With r2SCAN meta-GGA, we obtain for SrBiO3 (P2_1/c) (ε_biax = +1.5% in the (001) plane) (remark: doubtful) a directional harmonic mean hole mass ⟨1/mh*⟩⁻¹ of 0.911 m_e.
Calculations on In6TeSe2S3 (Cm) with PBE+D3(BJ) yield a directional harmonic mean hole mass ⟨1/mh*⟩⁻¹ of 0.155 m_e.
With PBE+D3, we obtain for ordered In0.2Al0.8P0.5Sb0.5 (Cm) (+4.5% strain along [010], no Poisson relaxation) a directional harmonic mean hole mass ⟨1/mh*⟩⁻¹ of 0.342 m_e.
Calculations on Pb2BiNbO6 (Amm2) (ε_biax = -3% in the (010) plane) with mBJ yield a directional harmonic mean hole mass ⟨1/mh*⟩⁻¹ of 0.772 m_e.
Calculations on MgMnS2 (C2/m) with DFT (PBE) (remark: doubtful) yield a directional harmonic mean hole mass ⟨1/mh*⟩⁻¹ of 0.653 m_e.
With LDA (VWN), we obtain for ordered W0.5Mo0.5Te2 (P-6m2) (remark: doubtful) a directional harmonic mean hole mass ⟨1/mh*⟩⁻¹ of 0.542 m_e.
Calculations on SnGeSi4 (C222_1) with DFT (PBEsol) yield a directional harmonic mean hole mass ⟨1/mh*⟩⁻¹ of 0.159 m_e and a configurational energy (Imm2 ordering taken as zero) of -8.521 meV/atom.
Calculations on SnSiO4 (I-4) (on the lattice of GeSiO4) with MS2 (remark: doubtful) yield a directional harmonic mean hole mass ⟨1/mh*⟩⁻¹ of 3.159 m_e.
Calculations on ordered LiTa0.5Nb0.5O3 (C2) (uniaxial [010] strain of +1%) with DFT (PBE) yield a directional harmonic mean hole mass ⟨1/mh*⟩⁻¹ of 1.570 m_e, a strain-induced change in total energy of 0.459 meV/atom and a uniaxial normal stress (compression negative) of 1.562 GPa.
Calculations on ZnSiSe3 (Cm) (at 1 GPa) with optB88-vdW yield a directional harmonic mean hole mass ⟨1/mh*⟩⁻¹ of 0.514 m_e.
Calculations on Y2TiO5 (Cmcm) with DFT (PBE) yield a directional harmonic mean hole mass ⟨1/mh*⟩⁻¹ of 1.557 m_e.
Calculations on NaAuBr2 (R-3m) with SCAN (remark: doubtful) yield a directional harmonic mean hole mass ⟨1/mh*⟩⁻¹ of 1.061 m_e.
With RPBE, we obtain for YGaAl2N4 (P-42m) (+1.8% [110]/[001] shear strain) a directional harmonic mean hole mass ⟨1/mh*⟩⁻¹ of 1.562 m_e.
Calculations on K3TeF (Pm-3m) (ε_biax = +1.2% in the (001) plane) with PBE+D3(BJ) yield a directional harmonic mean hole mass ⟨1/mh*⟩⁻¹ of 0.676 m_e, a strain-induced change in total energy of 1.414 meV/atom and an average in-plane stress (σxx + σyy)/2 (tensile > 0) of 0.610 GPa.
Calculations on ordered MoS1.5Se0.5 (P3m1) with r2SCAN meta-GGA yield a directional harmonic mean hole mass ⟨1/mh*⟩⁻¹ of 0.806 m_e.
With DFT (PBE), we obtain for Mg2GeSnN4 (Pc) a directional harmonic mean hole mass ⟨1/mh*⟩⁻¹ of 0.941 m_e.
Calculations on Sr2InVO6 (Fm-3m) (+0.75% shear strain between [110] and [001]) with r2SCAN meta-GGA yield a directional harmonic mean hole mass ⟨1/mh*⟩⁻¹ of 1.218 m_e, a strain-induced change in total energy of 0.169 meV/atom and a τ_shear of 0.564 GPa.
Calculations on In3Ga2AlN6 (Cm) (+1% uniaxial strain along [001]) with DFT (PBE) yield a directional harmonic mean hole mass ⟨1/mh*⟩⁻¹ of 0.280 m_e.
With rev-vdW-DF2, we obtain for HfSi4C5 (R3m) (remark: doubtful) a directional harmonic mean hole mass ⟨1/mh*⟩⁻¹ of 1.469 m_e.
Calculations on a sheet of CuBr with DFT (PBE) (remark: doubtful) yield a directional harmonic mean hole mass ⟨1/mh*⟩⁻¹ of 1.556 m_e.
Calculations on CdZn2Se3 (P3m1) (uniaxial [11-20] strain of +1.5%) with r2SCAN meta-GGA yield a directional harmonic mean hole mass ⟨1/mh*⟩⁻¹ of 0.365 m_e, a strain-induced change in total energy of 1.039 meV/atom and a uniaxial normal stress (compression negative) of 0.896 GPa.
With DFT-LDA, we obtain for 2H delafossite copper gallium oxide (ε_biax = -1% in the (11-20) plane) (remark: doubtful) a directional harmonic mean hole mass ⟨1/mh*⟩⁻¹ of 2.857 m_e.
Calculations on K2PbBr6 (P4/mnc) with LAK (remark: doubtful) yield a directional harmonic mean hole mass ⟨1/mh*⟩⁻¹ of 1.349 m_e.
With PBE+D3, we obtain for ordered LiBa0.5Sr0.5Cl3 (P4/mmm) a directional harmonic mean hole mass ⟨1/mh*⟩⁻¹ of 0.954 m_e.